Computed values

crystal  system  functional  remark  molecular adsorption energy (negative if bound) [eV]
clean tungsten (110) surface  HfCl4 adsorbed on a full inhibitor layer of tris(dimethylamino)(methyl)silane (bound by SiMe(NMe2)3 → SiC5H15N2* + C2H6N*; 1.3 per nm²), 1.48 nm² supercell  r2SCAN+rVV10  not checked against measurements  -0.48
non-crystalline Si3N4 with 4.3 surface NH2 and 4.3 surface NH per square nanometer  HfCl4 adsorbed on a full inhibitor layer of 1,2,4-triazole (bound by triazole + NH2* → C2H2N3* + NH3; 3.4 per nm²), 1.16 nm² supercell  optB88-vdW//r2SCAN+rVV10  not checked against measurements; one patch of a glass that a learned potential made; the slab has a lower form  -1.54
OH-terminated amorphous SiO2 (4.1 OH nm⁻²)  MoF6 adsorbed on a full inhibitor layer of butylphosphonic acid (bound by BuPO3H2 + OH* → PC4H10O3* + H2O; 3.4 per nm²), 1.45 nm² supercell  HSE06-D3(BJ)//r2SCAN+rVV10  not checked against measurements; one patch of a glass that a learned potential made; the slab has a lower form  -0.63
clean (100) surface of TiN  HfCl4 adsorbed on a full inhibitor layer of acetic acid (bound by AcOH → C2H3O2* + ½ H2; 5.6 per nm²), 1.78 nm² supercell  optB88-vdW//r2SCAN+rVV10  not checked against measurements  -0.49
bare Ru(0001)  bis(cyclopentadienyl)ruthenium adsorbed on a full inhibitor layer of butanethiol (bound by BuSH → C4H9S* + ½ H2; 5.7 per nm²), 1.57 nm² cell  rev-vdW-DF2//r2SCAN+rVV10  not checked against measurements  -0.52
amorphous HfO2 with 6.7 OH per nm²  H2O adsorbed on a full inhibitor layer of ethanol (bound by EtOH + OH* → C2H5O* + H2O; 5.9 per nm²), 1.19 nm² cell  optB88-vdW//r2SCAN+rVV10  r2SCAN+rVV10 missed its lab check on layers' densities and losses; one patch of a glass that a learned potential made; the reference surface relaxed to a lower form  -1.06